{"formula": "siloxane-terminated α-quartz SiO₂(0001) surface", "case": "Al atom (bonded to O and 2 C, and to O of the surface) of intact adsorbed AlMe2(OiPr), coverage 0.70 per nm²", "xc": "r2SCAN ΔSCF on r2SCAN+rVV10 geometries", "remark": "its lab check passed, but had no case like this; its calibration, in a metal, may not carry over", "binding energy E_b of the aluminum 2p3/2 level with respect to the vacuum level of the surface without adsorbates (calibrated to one measured line) [eV]": 79.37}
{"formula": "uncovered (111) face of aluminum", "case": "surface Al atom (bonded to 6 Al, and to C of the adsorbate; 0.6 Å above the adsorbate-free surface's top heavy atom) beside reacted GaEt3 (split into C4H10Ga (on Al) and C2H5 (on Al)), coverage 0.91 per nm²", "xc": "PBEsol ΔSCF on r2SCAN+rVV10 geometries", "remark": "its lab check passed, but had no case like this; other products may be lower", "Al 2p3/2 core-level binding energy (CLBE, Fermi-level reference, aligned to one measured peak) [eV]": 72.53, "ΔBE(Al 2p3/2) vs. the substrate peak [eV]": -0.11}
{"formula": "hydroxylated α-Al2O3(1-102), with 4.1 terminal OH and 4.1 bridging OH per nm²", "case": "surface Al atom (bonded to 5 O, and to S of the adsorbate; 1.5 Å below the adsorbate-free surface's top heavy atom) beside reacted EtSH (split into C2H5S (on Al) and H (on O)), coverage 0.82 per nm²", "xc": "HSE06 ΔSCF on r2SCAN+rVV10 geometries", "remark": "its lab check passed, but had no case like this; its calibration, in a metal, may not carry over; other products may be lower", "binding energy E_b of the aluminum 2p3/2 level with respect to the vacuum level of the surface without adsorbates (calibrated to one measured line) [eV]": 78.92}